Simulation summary

Calculations on the reaction H2O* → OH* + H* on Mo(110) precovered with 6.2 I per nm² (1.12 nm² cell) with harmonic transition-state theory on optB88-vdW//rev-vdW-DF2 (remark: the same calculation in rev-vdW-DF2 missed its lab check on clean surfaces' barriers) yield a decadic logarithm of the forward rate coefficient in s⁻¹ at 200 °C of 7.2, a decadic logarithm of the forward rate coefficient in s⁻¹ at 300 °C of 8.1, a decadic logarithm of the forward rate coefficient in s⁻¹ at 400 °C of 8.8 and a log10 of the reverse rate coefficient in s⁻¹ per surface site at 300 °C, for unit coverages of the reacting species of -1.6. Calculations on the reaction Ru(acac)2(CO)2* → Ru(acac)2(CO)* + CO* on Ru(0001) precovered with 4.4 C2H5 per nm² (1.59 nm² cell, acac: acetylacetonate) with harmonic transition-state theory on RPBE//rev-vdW-DF2 (remark: the layer rearranges into a higher form than its reference, and a lower one may exist; the search may have missed a lower arrangement of the layer; may be too fast, as any rise to the separated fragments isn't counted; the reactant is unbound in this method, so this means little) yield a decadic logarithm of the forward rate coefficient in s⁻¹ at 200 °C of 6.9, a decadic logarithm of the forward rate coefficient in s⁻¹ at 300 °C of 7.9 and a decadic logarithm of the forward rate coefficient in s⁻¹ at 400 °C of 8.7.